When Zn3HgSe2Te2 (P3m1, No. 156) (-1.5% [11-20] uniaxial strain) is calculated with N12, the atomic volume is 26.9 Å3/atom. We ran DFT-PBEsol on CdBe4S2Se3 (Imm2) (-1.5% uniaxial strain along [010]) and found that its atomic volume is 17.4 Å3/atom.